Calculated properties

At the CCSD(T)//ωB97X-D3(BJ) level, the process InFI(g) + e⁻ → InI(g) + F⁺(g) + 2e⁻ (remark: not checked against measurements) shows a thermochemical onset at 0 K of 20.18 eV.
At the scalar-relativistic r²SCAN level, an isolated pair of neutral Mg and Zn atoms (lowest electronic state found, spin-unrestricted) shows an expectation value of the total spin-squared operator S² at r = 0.2 Å of 0.00, an expectation value of the total spin-squared operator S² at r = 0.25 Å of 2.01, an expectation value of the total spin-squared operator S² at r = 0.3 Å of 2.01, an expectation value of the total spin-squared operator S² at r = 0.35 Å of 2.01, an expectation value of the total spin-squared operator S² at r = 0.4 Å of 2.01 and an expectation value of the total spin-squared operator S² at r = 0.45 Å of 2.01.
According to r2SCAN meta-GGA, an O atom (bonded to 3 Ga; 2.86 Å from the defect) at an O vacancy (charge +2; the missing O was bonded to 3 Ga; nearest metals Ga at 2.5 Å, Ga at 2.7 Å, Ga at 3.3 Å, Zn at 3.3 Å and Zn at 3.4 Å) in a-InGaZnO (In:Ga:Zn = 1:2:1) (remark: not checked against measurements; a learned potential made the glass; includes a lasting rearrangement of the glass; without the cell's charged background, about 0.2 eV higher per unit of positive charge; with the core hole its sign may differ) has an initial-state O 1s core-level shift (CLS) from the mean O binding energy in the defect-free film of 0.22 eV and a defect-induced initial-state shift in the O 1s binding energy of the same atom of -0.05 eV.
At the HSE06 hybrid DFT level, BaNi2Si2 (space group Cmcm) (r2SCAN structure, axes b < a < c) shows a G/A (ballistic) across (111) of 0.292 ×10¹⁵ S/m².
According to HSE06 + Boltzmann transport with a constant relaxation time, face-centered cubic barium (r2SCAN lattice parameters and atomic positions) (remark: the same calculation in r2SCAN missed its lab check on Hall coefficients for a constant mean free path; this method found a gap on its coarse mesh, which may be false; the lattice has imaginary phonons at 295 K in one or more functionals) has an ordinary RH at 295 K (low-field limit, negative if electron-like) of 73.1 ×10⁻¹⁰ m³/C.
At the r2SCAN meta-GGA level, an O atom (of a hydroxyl; neighbours Ga at 1.95 Å (which has 4 O), In at 2.29 Å (6 O); H at 0.974 Å; 0.97 Å from the defect) at interstitial H (charge -1; as a hydroxyl; nearest metals Ga at 2.4 Å, In at 2.5 Å, Zn at 2.6 Å, In at 2.7 Å and Zn at 2.7 Å) in non-crystalline InGaZnO4 formed by cooling at 270 kelvin per picosecond (remark: such values missed their lab check; a learned potential made the glass; it may ionize in a larger cell; metals trap two of the electrons, and in HSE06 such forms are almost never as stable as charge +1; includes a lasting rearrangement of the glass) shows a ¹⁷O C_Q of -5.88 MHz and an EFG asymmetry parameter η of 0.58.
According to r2SCAN meta-GGA, Zn on Ir's site in fcc Ir (space group Fm-3m) (remark: the same calculation in PBEsol missed its lab check) has an isotropic elastic dipole (positive for lattice expansion) of -1.4 eV.
According to binary-encounter-Bethe (BEB) theory on Hartree-Fock orbitals with an ωB97M-V threshold, gaseous Ir(SiH3)(CO) (name: carbonyl(silyl)iridium) (remark: not checked against measurements; Hartree-Fock's electronic state may differ from DFT's) has a total electron-impact ionization cross section at 10 eV of 0.342 Å², a total electron-impact ionization cross section at 12 eV of 1.14 Å², a total electron-impact ionization cross section at 15 eV of 2.96 Å², a total electron-impact ionization cross section at 20 eV of 5.86 Å², a total electron-impact ionization cross section at 30 eV of 10.0 Å² and a total electron-impact ionization cross section at 50 eV of 13.0 Å².
At the optB88-vdW//rev-vdW-DF2 level, *AlHCl2 → *AlHCl + *Cl over Ru(0001) (remark: this method puts whole depositions too far uphill) shows a surface reaction energy ΔE, each adsorbate in its own cell of -0.27 eV.
At the rev-vdW-DF2 level, one Fe atom on defect-free freestanding single-layer 1H-NbS2 (saddle-point geometry for through-sheet diffusion) shows an absolute out-of-plane displacement from the sheet mid-plane of 0.58 Å, a Bader partial charge of iron of 0.41 e, a Hirshfeld magnetic moment of Fe of 1.13 μ_B, a total magnetic moment of 1.43 μ_B, a distance of closest approach between Fe and S atoms of 2.19 Å and a distance of closest approach between Fe and Nb atoms of 2.34 Å.
According to transition-state theory on rev-vdW-DF2//r²SCAN+rVV10, the reaction C4H9* + NH3 → C4H10 + NH2* at a full inhibitor layer of butanethiol (bound by BuSH → C4H9* + S* + ½ H2; 2.7 per nm²) on clean W(110) (1.48 nm² supercell, gas pressure 10 Pa) (remark: r2SCAN+rVV10 missed its lab check on layers' densities and losses; includes a rearrangement of the surface) has an Arrhenius activation energy of the reaction from the adsorbed state at 250 °C of 0.81 eV and a log k (base 10, k in s⁻¹) for the surface reaction from the adsorbed state at 250 °C of 6.0.
According to harmonic transition-state theory on optB88-vdW//rev-vdW-DF2, the dissociation of SiI2N(C(CH3)(NCH(CH3)2))(CH(CH3)2)* into iPr-amd* and SiI2* on Ni-terminated δ-Ni2Si(100) (b < a < c setting) (iPr-amd: N,N'-diisopropylacetamidinate) (remark: the same calculation in rev-vdW-DF2 missed its lab check on barriers; a bond is so stretched that an adsorbate may be little more than its pieces) has a log10 of the site-normalized backward rate constant in s⁻¹ at unit coverages, 300 °C of 1.8.
At the LAK on r²SCAN geometries level, an O atom (bonded to 1 Ga and 2 Zn at 1.81 to 1.88 Å) in a-InGaZnO (In:Ga:Zn = 1:3:2) (quenched sample no. 4, free of defects) (remark: such values missed their lab check; a learned potential made the glass) shows a ¹⁷O C_Q of 4.55 MHz.
At the a collision-limit estimate on PBE0-D3(BJ) level, the gas-phase reaction Co(OAc)2 → Co(OAc) + OAc (remark: not checked against measurements) shows a log10(k∞,max/s⁻¹) at 200 °C of -31.7, a log10(k∞,max/s⁻¹) at 300 °C of -22.8 and a log10(k∞,max/s⁻¹) at 400 °C of -16.5.
According to HISS, the (C_Ge–H_i) defect complex in diamond-cubic germanium (μ_tot(q = 0) = 1 μB, μ_tot(q = -1) = 0 μB, q = -1 in a metastable atomic configuration) (remark: from an extrapolated curve; such barriers missed their lab check, and real ones can be far lower) has a ΔEb for hole capture, q = -1 (classical, from potential energy curves along the configuration coordinate) of 0.24 eV.
According to r2SCAN meta-GGA, a Ga atom (bonded to 4 O; to 5 O without the defect; 3.07 Å from the defect) at interstitial H (charge -1; as H on metal; nearest metals In at 1.7 Å, In at 2.1 Å, Zn at 2.9 Å, Ga at 3.0 Å and In at 3.1 Å) in amorphous In-Ga-Zn oxide (In:Ga:Zn = 4:2:3) (remark: not checked against measurements; a learned potential made the glass; usually not the lowest form at this charge; without the cell's charged background, about 0.2 eV higher per unit of positive charge; with the core hole its sign may differ) has an initial-state Ga 1s core-level shift (CLS) from the mean Ga binding energy in the defect-free film of -0.01 eV and a defect-induced initial-state shift in the Ga 1s binding energy of the same atom of -0.01 eV.